Calculated properties

r2SCAN meta-GGA run on Ni3RuLa2Si4 in P-4m2, copper atom occupying a ruthenium lattice site (Cu(Ru)), 1 out of 4 finished: a = 4.082 angstrom, c = 9.821 angstrom, average distance from the impurity site to the 4 nearest atoms = 2.398 angstrom, change in cell volume per atom = -0.076 %
r2SCAN meta-GGA run on NiPd3Ge4 in Cc finished: volume per atom = 15.5 A^3/atom
r2SCAN meta-GGA run on Fr2GeAs2 in C2/c, neutral arsenic vacancy (V(As)), 30 atoms per supercell finished: cell spin magnetic moment = 1 Bohr magnetons, maximum atom-resolved spin moment = 0.168 Bohr magnetons
r2SCAN+D3(BJ) run on ordered Hf0.75Zr0.25Se1.75Te0.25 in P3m1, neutral hafnium vacancy (V(Hf)) (site 2 of 3), 36 atoms per supercell finished: D(E) averaged from about 0.4 eV below to about 0.4 eV above EF = 0.304 states/eV per atom
HSE06+D3(BJ) run on ZrSeTe in P21/m, bromine atom occupying a tellurium lattice site (Br(Te)), dopant: Br, 12.5% finished: theoretical gap between the highest occupied and lowest unoccupied levels = 0.000 eV
PET-OMat-S (machine-learned potential) run on Ga2In5P3Sb4 in Cm, neutral phosphorus vacancy (V(P)) (site 2 of 3), 42-atom cell, chemical potentials of the pure elements finished: formation enthalpy = 1.68 eV
HSE06 hybrid DFT run on La3Zn2 in I4/mmm, (110) surface, 7.9 Å film finished: theoretical Eg = 0.00 eV
BEEF-vdW run on LaYSbO2 in I4mm, C substituting for O, 1 in 10 finished: D(E) averaged from about 0.4 eV below to about 0.4 eV above EF = 0.358 states/eV per atom